Calculated properties

crystal & symmetry & system & functional & heat of solution at saturation [eV] & change of volume [Å³ per solute atom] \\
\hline
Sc5Si3 & P63/mcm, hexagonal & dilute B-on-Si substitution (BSi) & r²SCAN & 0.93 & -9.4 \\